Computed values

hexagonal lanthanum oxysulfide (space group P-3m1) by DFT (r2SCAN) -> a-axis length 4.058 angstrom, lattice constant c 6.959 angstrom; vs expt.: a = 4.051, c = 6.943 Å (hexagonal)
Ba<sub>5</sub>In<sub>4</sub>Te<sub>4</sub>S<sub>7</sub> (space group Imm2) by vdW-DF2 -> E<sub>form</sub> -1.43 eV atom⁻¹
zinc-blende mercury selenide (space group F-43m) by rVV10 -> zone-center TO phonon frequency 114 cm^-1; vs expt.: zone-centre TO phonon 121 cm⁻¹ (cubic)
CeCu2Si2 (space group I4/mmm) by r²SCAN0 -> Ce spin moment 0.99 Bohr magnetons; vs expt.: ordered moment 0.1 μB (ThCr2Si2 type, for Ce, A-type, slight Si excess, spin-density wave, approximate)